First-principles data

the reaction Ti(CH3CH(CH2)CH3)CpCl2* → Ti(CH3C(CH2)CH3)CpCl2* + H* on Al-terminated Al3Ti(110)
functional: r2SCAN+rVV10//rev-vdW-DF2
remark: this method puts whole depositions too far uphill
reaction energy for separately adsorbed reactants and products: 0.49 eV

Ru(0001) with 1.0×10¹⁴ Cl/cm² on its terrace, etch step *RuO2 + *Cl → RuO2Cl(g) (the Ru is an adatom, and takes Cl from the terrace), periodic surface cell, 1.01 nm² in area
functional: r2SCAN+rVV10
remark: not checked against measurements; the open-shell product is less sure
ΔE to the separated products: 5.63 eV
desorption energy of the gaseous product from its lowest adsorbed form found: 5.00 eV

α-quartz SiO₂(0001) with a geminal silanol density of 9.7 nm⁻², etch step (*O)Si(OH)3 + H2O(g) + NH3(g) → *OH + NH3(g) + Si(OH)4(g) (H2O breaking the last Si-O back bond, with NH3 as the proton's relay; once the site has reacted with 1 H2O), simulation box with 1.44 nm² in-plane area
functional: HSE06-D3(BJ)//r2SCAN+rVV10 with a CCSD(T) cluster correction
remark: not checked against measurements; other bonds change too
ΔE_rxn with reactants and products at infinite separation: 0.86 eV
relative energy of the adsorbed product state (separated reactants = 0): -0.53 eV
energy to remove the two co-adsorbed product molecules to the gas phase: 1.39 eV

a-HfO₂ (6.7 OH/nm²), reaction O-H* + HfCl4 → O-HfCl3* + HCl at a full inhibitor layer of aniline (bound by aniline + OH* → C6H6N* + H2O; 4.2 per nm²), less one molecule per cell,, 1.19 nm² of surface per supercell
functional: optB88-vdW//r2SCAN+rVV10
remark: not checked against measurements; one patch of a glass that a learned potential made
reaction energy between isolated reactants and isolated products: -0.61 eV

surface reaction TiF₄_ads → TiF₃_ads + F_ads on TiN(100), N/Ti termination
functional: RPBE//rev-vdW-DF2
remark: this method puts whole depositions too far uphill
reaction energy for separately adsorbed reactants and products: 0.99 eV

reaction TaCp(CO)3* → Ta(CO)3* + (Cp)* on Si-terminated TaSi2(10-12)
functional: rev-vdW-DF2
remark: this method puts whole depositions too far uphill; the surface itself rearranges
reaction energy for separately adsorbed reactants and products: 0.54 eV

Mo(PF₂)₂(PF₃)₂* → Mo(PF₂)(PF₃)₂* + PF₂* on Mo(110)
functional: RPBE//rev-vdW-DF2
remark: this method puts whole depositions too far uphill
reaction energy for separately adsorbed reactants and products: 0.15 eV

amorphous HfSiO4, reaction Si-O + H2 → Si-H + H-O of one molecule with one Si-O bond, at one 1.65 Å bond picked as typical, with the attacked Si bonded to 4 O, and the leaving O to 1 Si and 2 Hf at angles of 95° and 127° to the bond
functional: r2SCAN+rVV10
remark: this method missed its lab check on reaction energies; a learned potential made the glass; other bonds change too; the search is unsure in glasses with a metal
E(product) − E(empty glass) − E(free molecule): 1.41 eV

bare TiSi₂(001) in the C54 phase, reaction MoCl5 → MoCl4* + Cl* at a full inhibitor layer of butanethiol (bound by BuSH → C4H9S* + H*; 5.1 per nm²), less one molecule per cell,, 1.57 nm² of surface per supercell
functional: optB88-vdW//r2SCAN+rVV10
remark: not checked against measurements; the slab has a lower form
reaction energy from the separated reactants to the adsorbed products: -0.93 eV

pristine Cu(111), reaction Hf(OtBu)4 → Hf(OtBu)3* + OtBu* (Hf(OtBu)4 = tetrakis(tert-butoxo)hafnium), 1.48 nm² of surface per supercell
functional: RPBE//r2SCAN+rVV10
remark: not checked against measurements
E(adsorbed products) − E(separated reactants), with the surface annealed: 1.76 eV

surface step CoCl* + H* → Co* + HCl* on the Co/Si-terminated CoSi₂(110) surface
functional: rev-vdW-DF2
remark: this method puts whole depositions too far uphill
reaction energy for separately adsorbed reactants and products: 0.58 eV

splitting of surface-bound Mo(NH₃)F₅ into surface-bound Mo(NH₂)F₅ and one hydrogen adatom on the (001) face of beta-Mo₂N terminated by molybdenum and nitrogen
functional: RPBE//rev-vdW-DF2
remark: this method puts whole depositions too far uphill
reaction energy for separately adsorbed reactants and products: -0.16 eV

fluorinated beta-Ga₂O₃(010), 11.6 F/nm², ligand transfer F* + SiCl4 → Cl* + SiFCl3, which hands Cl to a top Ga atom (originally bonded to 3 F and 2 O; already with 2 Cl in place of as many F), periodic surface cell, 1.37 nm² in area
functional: RPBE//r2SCAN+rVV10
remark: not checked against measurements; other bonds change too; the surface is metastable, as it has a lower form
ΔE (separated reactants → separated products): -0.16 eV
reaction energy with products still adsorbed, relative to the separated reactants: 0.03 eV
product desorption energy: -0.19 eV

otherwise clean Si(001)-2×1, reaction Si2H5* → SiH2* + SiH3* (decomposition of an adsorbed fragment; the group's SiH3 moves to a surface Si atom that is three or more bonds from its site, and its Si atom bonds to a surface Si atom that is two bonds from its site) at the two atoms of one dimer (Si-Si2H5 and Si-H), 2.36 nm² cell
functional: r2SCAN+rVV10
remark: not checked against measurements; a state with two lone dangling bonds may have a lower, spin-polarized form; other bonds change too
reaction energy (ΔE_rxn): -0.74 eV

the reaction Al(N(CH3)2)2(acac)* → Al(N(CH3)2)(acac)* + N(CH3)2* on Al-terminated RuAl(100), acac: acetylacetonate
functional: rev-vdW-DF2
remark: this method puts whole depositions too far uphill
reaction energy for separately adsorbed reactants and products: -0.05 eV

NiSi(111), Ni/Si-terminated: cyclo[CH(SiI₃)CHCHCHCH]* → cyclo[CH(SiI₂)CHCHCHCH]* + I*
functional: r2SCAN+rVV10//rev-vdW-DF2
remark: not checked against measurements
reaction energy for separately adsorbed reactants and products: -1.67 eV